Simulation summary

At the r2SCAN+rVV10 level, a surface Hf atom (bonded to 4 O and 2 F, and to N of the adsorbate; 0.9 Å below the adsorbate-free surface's top heavy atom) beside reacted trisilylamine (split into H6NSi2 (on Hf) and SiH3 (on O)) on fluorinated (001) surface of monoclinic HfO<sub>2</sub> with a bridging F coverage of 7.6 nm⁻² (surface coverage 0.95 nm⁻²) (remark: one of several forms of this termination; the surface is metastable, as it has a lower form; other products may be lower) shows a shortest Hf–O bond length of 2.04 Å, a max. Hf-O bond distance of 2.35 Å, a shortest Hf–F bond length of 2.08 Å, a max. Hf-F bond distance of 2.12 Å and a Hf(surface)-N(adsorbate) bond distance of 2.10 Å.